Formula	Space group	Theory	Result
PdTe₂O₅	C2/c, #15	r2SCAN+rVV10	mean phonon frequency (Pd) 176 cm-1; mean phonon frequency (Te) 182 cm-1; mean phonon frequency (O) 417 cm-1
Zr₆Co₂₃	Fm3̄m, #225	r2SCAN	mean phonon frequency (Zr) 150 cm-1; mean phonon frequency (Co) 210 cm-1